Calculated properties

* TiCoPdAl [#216]: r²SCAN mean Bader effective charge QB of Ti 1.44 e, mean Bader effective charge QB of Co -0.94 e, mean Bader effective charge QB of Pd -2.01 e, mean Bader effective charge QB of Al 1.52 e
* BaYCuSe₃ [#63]: r²SCAN+rVV10 B0 53 GPa
* Cu₂HgSiTe₃S [#8]: r²SCAN+SOC energy separation of the spin-split valence bands 16 meV, α (VB spin splitting) 0.67 eV Å, conduction-band spin splitting Δc 16 meV, CB spin-splitting coefficient α 0.87 eV Å
* Cs₄PtTe [#123]: r²SCAN Cs 5p electron count per atom (filled states) 6.0, occupied Cs 5p band center relative to the valence band maximum -9.00 eV, Pt 5d electron count per atom (filled states) 9.7, occupied Pt 5d band center relative to the valence band maximum -0.15 eV, Te 5s electron count per atom (filled states) 1.8, occupied Te 5s band center relative to the valence band maximum -9.23 eV
* Sr₂AgSn₃ [#69]: r²SCAN CIE 1976 lightness 75, a* -1, CIE 1976 b* coordinate 2, chroma C* 3
* Fe₇Zn [#225]: r²SCAN minimum Fe–Fe interatomic distance 2.58 Å, shortest Fe–Zn bond length 2.58 Å
* protactinium tetrabromide [#141]: r²SCAN+rVV10 n-type DOS effective mass 12 m0, Nc at 300 K 1e+21 cm⁻³, energy offset of the next same-spin conduction band 0.05 eV, m*_DOS,h 25 m0, effective density of states in the valence band at 300 K 3.2e+21 cm⁻³, separation of the two highest valence bands in the VBM spin channel 1.42 eV
* TaCo4Ir [F-43m]: r²SCAN Ta 5d electron count per atom (filled states) 4.2, mean energy of the filled tantalum 5d states measured from the Fermi level -3.11 eV, Co 3d electron count per atom (filled states) 7.7, mean energy of the filled cobalt 3d states measured from the Fermi level -3.20 eV, Ir 5d electron count per atom (filled states) 8.0, mean energy of the filled iridium 5d states measured from the Fermi level -3.42 eV
* BiV2O6 [P-1]: r²SCAN+U single-crystal elastic constant C44 81.0 GPa, single-crystal elastic constant C55 62.4 GPa, single-crystal elastic constant C66 75.7 GPa, single-crystal elastic constant C14 -1.8 GPa, single-crystal elastic constant C15 -12.5 GPa, single-crystal elastic constant C16 11.8 GPa
* Sr₂UO₂N₂ [#139]: r²SCAN shifted to the HSE06 gap+SOC refractive index extrapolated to infinite wavelength 2.37, optical dielectric constant 5.63, index of refraction n for 589 nm light 2.63, long-wavelength birefringence 0.359, refractive-index anisotropy at 589 nm 0.618, direct absorption onset at α = 1 μm⁻¹ 2.03 eV
* Y₂PdCuAl₄ [#38]: r²SCAN (remark: metallic, and in good metals electrons carry most of the heat) electronic contribution to the thermal conductivity at 300 K (Wiedemann–Franz law) 30 W/m·K, Pugh ratio (K/G) 1.61, longitudinal wave speed cL 5.81 km s⁻¹, shear-wave speed cs 3.39 km s⁻¹, average speed of sound 3.76 km s⁻¹, Debye temperature 423 K, glass limit of κ_lat 1.0 W/m·K
* Sr₃Cr₂HfO₉ [#5]: HSE calculated min. direct gap 2.43 eV, calculated band gap with SOC 2.43 eV
* LaGa₅ [#139]: r²SCAN avg. Bader vol. (La) 23.3 Å3, avg. Bader vol. (Ga) 19.8 Å3
* HfPdZn₂ [#216]: r²SCAN ωp 4.30 eV, rms band velocity at the Fermi level 5.53 ×10⁵ m/s, bulk resistivity × electron mean free path 15.6 ×10⁻¹⁶ Ω m²
* Sr3Au2Zn4 [C2/m]: r²SCAN unscreened plasma energy of the conduction electrons 5.00 eV, lowest principal unscreened plasma frequency 4.17 eV, lowest plasmon energy ħω_pl 9.01 eV, plasmonic FOM (−Re ε/Im ε) at 633 nm 1.1, opaque-surface solar absorptance α_sol 29 %, luminous transmittance of a 10 nm thick film 42 %
* Sc₂CuAuSn₂ [#6]: r²SCAN density of states at the Fermi energy 0.098 per eV per atom